optPBE-vdW run on Rh₆ScAs₄ (P6̄m2) finished: electronic density of states near the Fermi level (within about 0.4 eV) = 0.546 states/eV per atom
HSE06 run on Cu₂CoSc₃ (Cmmm), tungsten-on-scandium substitution (8-fold site), 8.33% W doping finished: electronic density of states near the Fermi level (within about 0.4 eV) = 0.524 states/eV per atom, spin polarisation in the vicinity of the Fermi level = 6.71 %, total spin magnetic moment of the cell = 1.239 μB, maximum atom-resolved spin moment = 1.724 μB
EV93 run on Zn₆AuIr₅ (Immm), neutral gold-on-iridium antisite defect (site 3 of 3), calculated in a cell of 24 atoms finished: electronic density of states near the Fermi level (within about 0.4 eV) = 0.364 states/eV per atom
HSE12s run on AgPd₆Hf (P4/mmm), copper-on-silver substitution, substitution level 1/4 finished: electronic density of states near the Fermi level (within about 0.4 eV) = 0.494 states/eV per atom
PBEsol run on NiIrSr (Imma), iron-on-iridium substitution, substitution level 1/12 finished: electronic density of states near the Fermi level (within about 0.4 eV) = 0.811 states/eV per atom, spin polarisation in the vicinity of the Fermi level = -9.50 %, total spin magnetic moment of the cell = 3.695 μB, maximum atom-resolved spin moment = 2.657 μB
LDA run on FeZr₆As₂ (P31m), germanium-on-arsenic substitution, substitution level 1/6 finished: electronic density of states near the Fermi level (within about 0.4 eV) = 0.951 states/eV per atom
HSE06 run on Pd₅RuNb₂ (Pbam), neutral nitrogen interstitial defect, calculated in a cell of 32 atoms finished: electronic density of states near the Fermi level (within about 0.4 eV) = 0.314 states/eV per atom
PBEsol run on La2Ga2Sn (P4/mbm), Cd substituting for Sn, 1 in 6 finished: electronic density of states near the Fermi level (within about 0.4 eV) = 0.661 states/eV per atom
HSEsol run on Nb3Mo3SnGe (R3) finished: electronic density of states near the Fermi level (within about 0.4 eV) = 0.330 states/eV per atom
vdW-DF3-opt2 run on Al₂C (P3̄m1), cadmium-on-aluminum substitution, substitution level 1/18 finished: electronic density of states near the Fermi level (within about 0.4 eV) = 0.186 states/eV per atom
PBEsol run on Tl₂Li₅ (R3̄m) finished: electronic density of states near the Fermi level (within about 0.4 eV) = 0.350 states/eV per atom
HSE06 run on CrCo5As (P4/mmm), neutral As-on-Co antisite (12-fold site), 28-atom cell finished: electronic density of states near the Fermi level (within about 0.4 eV) = 0.387 states/eV per atom, spin polarisation in the vicinity of the Fermi level = -7.97 %, total spin magnetic moment of the cell = 30.73 μB, maximum atom-resolved spin moment = 1.656 μB